Formula; Symmetry; Case; Method; Atomic volume [Å^3/atom]
Li2MoTe4; I-42m; pressure: 2 GPa; r2SCAN+rVV10; 29.3
antiperovskite Ti3InN; -; (111) biaxial strain, ε = -2.4%; PET-OMat-S+D3(BJ) (machine-learned potential); 14.0